First-principles data

Task: estimate the DFT (r2SCAN) result for Hf substituting for Zr (site 2 of 3) in Zr3TiSb2As2 in P3m1 (1 in 12).
Answer: lattice parameter a 3.890 angstrom, length of lattice vector c 13.15 angstrom, average distance from the dopant site to its 6 nearest neighbors 2.798 angstrom and change in cell volume per atom -0.197 %

Q: What does HSE06+BSE give for a 2D form of Pt<sub>3</sub>TeS<sub>4</sub>Se in R3, No. 146 (1L)?
A: The binding energy of the lowest zero-momentum exciton is 0.618 eV and the E<sub>opt</sub> (first bright exciton) is 1.663 eV.

Task: estimate the DFT (r2SCAN) result for Ru substituting for Co (next to 9 Co, 1 Fe and 2 Ni) in FeCo7Ni2 in P-1 (1 in 21).
Answer: ΔE<sub>sub</sub> 0.54 eV

Q: What does DFT (PBEsol) give for neutral H at an interstitial site (H<sub>i</sub>) in CuMn<sub>2</sub>As<sub>2</sub>O<sub>8</sub> in P-1, No. 2 (relative to the pure elements, supercell of 26 atoms)?
A: The E<sub>form</sub> is 0.16 eV.

Q: What does WC give for Ga<sub>3</sub>PdIr<sub>2</sub> in P4/mmm, No. 123?
A: The DOS near E<sub>F</sub> (about ±0.2 eV) is 0.245 states/eV per atom.

Task: estimate the HISS result for the (100) surface of CaScTiPt2 in I-4m2 (13.1 Å film) (remark: doubtful: it includes the strain energy of another functional's geometry).
Answer: specific surface energy 1.35 J/m2

Task: estimate the DFT (r2SCAN) result for the (10-11) surface of RuPt in R-3m (4.7 Å film).
Answer: specific surface energy 2.28 J/m2

Task: estimate the hybrid DFT (HSE06) result for the In<sub>6</sub>Zr<sub>5</sub>Hf (001) surface in Immm, No. 71 (6.6-Å-thick slab).
Answer: theoretical band gap E<sub>g</sub> 0.00 eV